With DFT (PBEsol), we obtain for Ga<sub>3</sub>AlBP<sub>5</sub> in R3m (-2.25% uniaxial strain along [11-20], other dimensions held) a softest optical mode frequency at q = 0 (negative if unstable) of 58.49 1/cm. With DFT (PBEsol), we obtain for KAlTe<sub>2</sub> in C2 a softest optical mode frequency at q = 0 (negative if unstable) of 27.95 1/cm, a relative permittivity ε<sub>r</sub> (electronic contribution, averaged over directions) of 4.410 and a long-wavelength index of refraction (isotropic average) of 2.100.